- hexagonal TiNb2C (P6_3/mmc), (10-10)-oriented surface, 5.3 Å thin film: r²SCAN+SOC (remark: doubtful: it includes the strain energy of another functional's geometry) surface energy per unit area 2.5 J m⁻²
- tetragonal La14InSn (P4/mmm), neutral point defect V_La (site 2 of 5), cell size N_atoms = 32: DFT-r2SCAN density of states N(E) averaged over approximately EF ± 0.4 eV 1.357 states/eV per atom